DFT results

- [Cu(C4H4O4)(H2O)5]⁰(aq), octahedral, doublet, ligand bound by 1 carboxyl O; ligand, in any protonation state: succinate: B3LYP-D4/C-PCM with 12 explicit outer waters average bond distance between Cu and the carboxyl O of the ligand 2.014 Å, average copper–water bond length 2.173 Å, number of hydrogen bonds donated to outer-sphere water molecules 7, number of hydrogen bonds accepted from outer-sphere water molecules 6
- [Cu(C2H4NO2)(H2O)4]+ in water, octahedral, doublet, ligand bound by 1 amine N and 1 carboxyl O; ligand, in any protonation state: glycinate: B3LYP-D4/C-PCM with 12 explicit outer waters average bond distance between Cu and the carboxyl O of the ligand 1.970 Å, mean copper–amine nitrogen bond length 2.016 Å, average copper–water bond length 2.261 Å, number of hydrogen bonds donated to outer-sphere water molecules 8, number of hydrogen bonds accepted from outer-sphere water molecules 6
- [Cu(C10H12N2O8)]2− in water, octahedral, doublet, ligand bound by 2 amine N and 4 carboxyl O; ligand, in any protonation state: ethylenediaminetetraacetate: B3LYP-D4/C-PCM with 12 explicit outer waters average bond distance between Cu and the carboxyl O of the ligand 2.077 Å, mean copper–amine nitrogen bond length 2.229 Å, number of hydrogen bonds donated to outer-sphere water molecules 0.00, number of hydrogen bonds accepted from outer-sphere water molecules 10
- aqueous species Cu(C3H2O4)(H2O)2⁻, T-shaped, singlet, ligand bound by 1 carboxyl O; ligand, in any protonation state: malonate: B3LYP-D4/C-PCM with 12 explicit outer waters average bond distance between Cu and the carboxyl O of the ligand 1.922 Å, average copper–water bond length 2.179 Å, number of hydrogen bonds donated to outer-sphere water molecules 2, number of hydrogen bonds accepted from outer-sphere water molecules 8
- aqueous [Cu(C2H3O2)(OH)(H2O)3], square pyramidal, doublet, ligand bound by 1 carboxyl O; ligand, in any protonation state: acetate: B3LYP-D4/C-PCM with 12 explicit outer waters average bond distance between Cu and the carboxyl O of the ligand 2.010 Å, ⟨r(Cu–O_OH)⟩ 1.945 Å, average copper–water bond length 2.138 Å, number of hydrogen bonds donated to outer-sphere water molecules 5, number of hydrogen bonds accepted from outer-sphere water molecules 6
- [Cu(C2H4NO2)2(H2O)]⁰(aq), square pyramidal, doublet, ligand bound by 2 amine N and 2 carboxyl O; ligand, in any protonation state: glycinate: B3LYP-D4/C-PCM with 12 explicit outer waters average bond distance between Cu and the carboxyl O of the ligand 2.003 Å, mean copper–amine nitrogen bond length 2.014 Å, average copper–water bond length 2.464 Å, number of hydrogen bonds donated to outer-sphere water molecules 4, number of hydrogen bonds accepted from outer-sphere water molecules 7
- [Cu(C6H5O7)(H2O)]2− in water, roughly tetrahedral, singlet, ligand bound by 1 alcohol OH and 2 carboxyl O, protonated at coordinated alcohol O; ligand, in any protonation state: citrate: B3LYP-D4/C-PCM with 12 explicit outer waters average bond distance between Cu and the carboxyl O of the ligand 2.154 Å, mean bond length from Cu to the ligand's alcohol OH 2.245 Å, average copper–water bond length 1.990 Å, number of hydrogen bonds donated to outer-sphere water molecules 1, number of hydrogen bonds accepted from outer-sphere water molecules 9